We ran HSE06+D3 on monoclinic C6H8N8O8 in #12 and found that its minimum distance from N to its nearest neighbors is 1.016 Å and its first-shell N bond distance (max.) is 1.409 Å.